Computed values

formula, symmetry, system, method, remark, formation energy (EF = Eg/2) [eV]
Pr2O2Te, I4/mmm, "interstitial Pr, in the growth that favours it most", r2SCAN with HSE06 band edges, -, 4.59
Hg2Ge2AsP3, "C2, monoclinic", "Al_Ge, growth conditions giving the lowest defect formation energy", r2SCAN with HSE06 band edges, -, 0.57
CuGa2AsS2, "I-4m2, tetragonal", "Cu_Ga, growth conditions giving the lowest defect formation energy", r2SCAN with HSE06 band edges, further charges may be stable, 0.97
ordered GaSb0.25As0.75, "P-43m, cubic", "Sb_As, growth conditions giving the lowest defect formation energy", r2SCAN+rVV10 with HSE06 band edges, -, 0.02
Al4GeO8, C2/m, "Ge vacancy, in the growth that favours it most", r2SCAN with HSE06 band edges, further charges may be stable, 6.91
Ba2VN3, "Cmce, orthorhombic", "C_N, site 8e, (x, y, z) = (0.25, 0.28, 0.25), μ limit with the lowest defect E_form", r2SCAN with HSE06 band edges, further charges may be stable, 1.31
cubic hafnium pyrovanadate, "Pa-3, cubic", "N_O, 4b (0.5 0.5 0.5), allowed μi giving the lowest defect E_form", r2SCAN with HSE06 band edges, -, 3.69
orthorhombic yttrium orthoaluminate, -, "Al_i, growth conditions giving the lowest defect formation energy", r2SCAN with HSE06 band edges, further charges may be stable, 5.04
YSeF, P21/m, "interstitial H, in the growth that favours it most", r2SCAN with HSE06 band edges, -, 1.85
SnGe3O8, Immm, "interstitial O, in the growth that favours it most", r2SCAN with HSE06 band edges, -, 4.23
BaZnPF, "P4/nmm, tetragonal", "Zn_Ba, growth conditions giving the lowest defect formation energy", r2SCAN with HSE06 band edges, -, 2.44
BaSi7P10, "P1, triclinic", "As_Si, Wyckoff position 1a at (0.41, 0.3, 0.74), chemical potentials most favourable to the defect", r2SCAN with HSE06 band edges, -, 0.92
BaGa2As2, P21/c, "Te on As's site, site 4e at 0.24 0.68 0.05, in the growth that favours it most", r2SCAN+rVV10 with HSE06 band edges, further charges may be stable, 1.47
rhombohedral BiAlO3, -, "H_i, growth conditions giving the lowest defect formation energy", r2SCAN with HSE06 band edges, -, 0.97
magnesium selenite, "Pnma, orthorhombic", "S_O, Wyckoff 8d, x = 0.18, y = 0.08, z = 0.36, optimal growth conditions for forming this defect", r2SCAN with HSE06 band edges, further charges may be stable, 4.73
KDyS2, "R-3m, rhombohedral", "Mg_Dy, growth conditions giving the lowest defect formation energy", r2SCAN+rVV10 with HSE06 band edges, -, 0.18